Q: What does DFT (r2SCAN) give for V7Si (#139)?
A: The imaginary dielectric function ε2 (interband only) at 0.5 eV is 87, the imaginary dielectric function ε2 (interband only) at 0.75 eV is 72, the imaginary dielectric function ε2 (interband only) at 1 eV is 61, the imaginary dielectric function ε2 (interband only) at 1.25 eV is 43, the imaginary dielectric function ε2 (interband only) at 1.5 eV is 27 and the imaginary dielectric function ε2 (interband only) at 2 eV is 18.

Task: estimate the DFT (r2SCAN) result for Zn2Pt (#71).
Answer: imaginary dielectric function ε2 (interband only) at 3 eV 9.5 and imaginary dielectric function ε2 (interband only) at 5 eV 7.5